DFT results

Calculations on W4MoCr5 [P4/mmm] with DFT (r2SCAN) yield a magnitude of the spin contribution to the tungsten magnetic moment in the presence of SOC of 0.10 μB, a magnitude of the spin contribution to the molybdenum magnetic moment in the presence of SOC of 0.17 μB, a magnitude of the spin contribution to the chromium magnetic moment in the presence of SOC of 0.23 μB and a net spin magnetic moment including spin–orbit interaction of 0.42 μB per formula unit.